First-principles data

At the r²SCAN+DMFT at 600 K, paramagnetic level, monoclinic Ni<sub>4</sub>NaO<sub>8</sub> [C2/m, no. 12] shows a largest instantaneous local moment along one axis by DMFT of 1.30 μB and a paramagnet's largest lasting local moment along one axis by DMFT of 0.89 μB. According to r²SCAN+DMFT at 600 K, paramagnetic, orthorhombic VO [Cmcm, no. 63] has a largest instantaneous local moment along one axis by DMFT of 2.92 μB, a paramagnet's largest lasting local moment along one axis by DMFT of 2.80 μB and a gap of the paramagnet by DMFT of 2.1 eV.